{"compound": "cubic intermetallic Fe3Al", "space_group": "Fm-3m", "method": "r2SCAN meta-GGA", "largest atom-resolved magnetic moment [μB]": 2.64, "μ_0M [T]": 1.79, "unsigned degree of spin polarisation at E_F [%]": 70, "FM stabilisation energy against the most favourable competing order [meV per magnetic atom]": 120, "lab value": "ordered moment = 2.2 μB (for Fe, Fe_I site with eight Fe neighbours, ordered compound), saturation magnetisation = 1.1 T (293 K)"}
{"compound": "BaY2O2", "space_group": "I4/mmm", "method": "r2SCAN meta-GGA", "remark": "the magnetic order is undecided", "largest atom-resolved magnetic moment [μB]": 0.08, "μ_0M [T]": 0.01, "unsigned degree of spin polarisation at E_F [%]": 24}
{"compound": "orthorhombic AlMoO4 (aluminum molybdenum oxide)", "space_group": "Cmmm", "method": "r2SCAN+U", "largest atom-resolved magnetic moment [μB]": 0.52, "μ_0M [T]": 0.00, "FM stabilisation energy against the most favourable competing order [meV per magnetic atom]": -46}
{"compound": "tetragonal NiO6Sr2Te", "space_group": "I4/m", "method": "r2SCAN+U", "largest atom-resolved magnetic moment [μB]": 1.71, "μ_0M [T]": 0.00, "FM stabilisation energy against the most favourable competing order [meV per magnetic atom]": -21}
{"compound": "orthorhombic ScCrO4 (scandium chromium oxide)", "space_group": "Cmmm", "method": "r2SCAN+U", "largest atom-resolved magnetic moment [μB]": 1.12, "μ_0M [T]": 0.18, "unsigned degree of spin polarisation at E_F [%]": 100, "FM stabilisation energy against the most favourable competing order [meV per magnetic atom]": 5}
{"compound": "GdAuTe2", "space_group": "P-421m", "method": "r2SCAN+rVV10", "remark": "the magnetic order is undecided", "largest atom-resolved magnetic moment [μB]": 7.02, "μ_0M [T]": 0.00, "FM stabilisation energy against the most favourable competing order [meV per magnetic atom]": -1}
{"compound": "orthorhombic MnO3Se", "space_group": "Pnma", "method": "r2SCAN+U", "largest atom-resolved magnetic moment [μB]": 4.27, "μ_0M [T]": 0.00, "FM stabilisation energy against the most favourable competing order [meV per magnetic atom]": -14, "lab value": "ordered moment = 4.64 μB (perovskite, for Mn, 2.6 K, neutron powder diffraction)"}
{"compound": "rhombohedral intermetallic Ti3Co2Zn3", "space_group": "R-3m", "method": "r2SCAN meta-GGA", "remark": "the magnetic order is undecided", "largest atom-resolved magnetic moment [μB]": 1.54, "μ_0M [T]": 0.00, "unsigned degree of spin polarisation at E_F [%]": 0.00, "FM stabilisation energy against the most favourable competing order [meV per magnetic atom]": -3}